DFT results

At the r2SCAN+rVV10 level, P-6m2 GaSe(0001) on P63/mmc WSe2(0001) shows a work of interfacial separation of 0.256 J/m^2, a shortest nearest-neighbor distance across the interface of 3.65 Å and a potential step due to the interface dipole of -0.00576 eV.
According to r2SCAN+rVV10 with HSE06 band edges, niobium (100) on CdZnTe2 (100) [zincblende (110)], coincidence cell 3 (remark: this method failed a lab check: a barrier's change between two metals on one substrate) has an n-type SBH of 0.381 eV and a p-type SBH of 1.15 eV.
At the HSE06 with r2SCAN's spin-orbit shift level, PbO on ZnPS3 shows a computed energy gap of the bottom layer of 3.43 eV and a computed energy gap of the top layer of 3.56 eV.
At the dielectric-dependent PBE0 level, amorphous Hf0.8Ba0.2O1.1N0.47 on GaN (remark: a learned potential made the glass) shows a computed electronic band gap of the insulating layer of 4.42 eV.
At the r2SCAN+rVV10 with HSE06 band edges level, the scandium nitride (100)/cubic lanthanum oxide (110) heterojunction shows a valence-band offset (film minus the substrate) of 2.41 eV and a conduction-band offset (film minus the substrate) of -1.57 eV.
According to r2SCAN+rVV10 with HSE06 band edges, P-6m2 MoC(10-10) on F-43m AlAs(110) (remark: this method failed a lab check: a barrier's change between two metals on one substrate) has an n-type SBH of 0.526 eV and a p-type SBH of 1.45 eV.
According to r2SCAN+rVV10, a NbRu (101)/cubic zirconia (111) junction has a shortest nearest-neighbor distance across the interface of 1.99 Å and a potential step due to the interface dipole of 0.825 eV.
According to r2SCAN+rVV10, a strontium cyanamide (01-12)/copper indium sulfide (110) junction has a work of interfacial separation of 0.933 J/m^2, a shortest nearest-neighbor distance across the interface of 2.17 Å and a potential step due to the interface dipole of -2.28 eV.
At the r2SCAN+rVV10 level, R-3m Bi(01-12) on R-3m Ca2PI(10-14) (remark: this method failed a lab check: work of separation) shows a work of interfacial separation of 0.479 J/m^2.
At the r2SCAN+rVV10 with HSE06 band edges level, copper (111) on indium germanate (010) (remark: this method failed a lab check: a barrier's change between two metals on one substrate) shows an n-type SBH of 0.715 eV and a p-type SBH of 3.16 eV.
At the r2SCAN+rVV10 level, an In4Sn3O12 (01-1)/hexagonal molybdenum ditelluride (0001) junction shows a work of interfacial separation of 0.558 J/m^2, a shortest nearest-neighbor distance across the interface of 3.14 Å and a potential step due to the interface dipole of 0.593 eV.
At the r2SCAN+rVV10 with HSE06 band edges level, rhodium (111) on rubidium hexachloroplatinate (111) (remark: this method failed a lab check: a barrier's change between two metals on one substrate) shows an n-type SBH of 0.458 eV and a p-type SBH of 2.56 eV.